{"compound": "monoclinic MoOF", "space_group": "C2/m", "method": "r²SCAN+U+rVV10", "electron occupation of the 4d subshell per molybdenum atom": 4.0, "occupied Mo 4d band centre relative to the VBM [eV]": -3.27, "electron occupation of the 2p subshell per oxygen atom": 4.9, "occupied O 2p band centre relative to the VBM [eV]": -4.04, "electron occupation of the 2p subshell per fluorine atom": 5.6, "occupied F 2p band centre relative to the VBM [eV]": -6.69}
{"compound": "trigonal In2S", "space_group": "P31m", "method": "r²SCAN+rVV10", "electron occupation of the 5s subshell per indium atom": 1.4, "centroid of the occupied In 5s PDOS (EF = 0) [eV]": -4.44, "electron occupation of the 5p subshell per indium atom": 1.4, "electron occupation of the 3p subshell per sulfur atom": 4.6, "centroid of the occupied S 3p PDOS (EF = 0) [eV]": -3.92}
{"compound": "Cr(PO4)F", "space_group": "P-1", "method": "r²SCAN+U", "electron occupation of the 3d subshell per chromium atom": 3.8, "occupied Cr 3d band centre relative to the VBM [eV]": -3.36, "electron occupation of the 3p subshell per phosphorus atom": 1.0, "occupied P 3p band centre relative to the VBM [eV]": -5.48, "electron occupation of the 2p subshell per oxygen atom": 4.9, "occupied O 2p band centre relative to the VBM [eV]": -3.24}
{"compound": "Ba3CoN2F", "space_group": "P4/mmm", "method": "r2SCAN meta-GGA", "electron occupation of the 5p subshell per barium atom": 5.9, "centroid of the occupied Ba 5p PDOS (EF = 0) [eV]": -13.79, "electron occupation of the 3d subshell per cobalt atom": 7.5, "centroid of the occupied Co 3d PDOS (EF = 0) [eV]": -2.52, "electron occupation of the 2p subshell per nitrogen atom": 4.6, "centroid of the occupied N 2p PDOS (EF = 0) [eV]": -2.33}